Computed values

Q: What does r2SCAN give for substitutional C on the O site (next to 1 Cu) in Cu1 O3 Sr2 (space group Immm) (on 1 of 15 sublattice sites)?
A: The ΔE_sub is 7.93 eV.

Task: estimate the PET-OMat-S+D3(BJ) (machine-learned potential) result for Bi1 Br1 Ca1 Se1 Te1 (space group C2/m).
Answer: bulk modulus B 24 GPa

Q: What does AM05 give for Tl substituting for In in MgIn2Ga2 (space group P4/mbm) (1 in 12) (remark: doubtful: it includes the strain energy of another functional's geometry)?
A: The ΔE_sub is 0.18 eV.

Task: estimate the r2SCAN result for a neutral missing Ni atom (site 2 of 2) in Ge1 Ni3 Se4 (space group I-42m) (32-atom simulation cell).
Answer: near-Fermi-level density of states (DOS, window half-width ≈ 0.4 eV) 0.801 states/eV per atom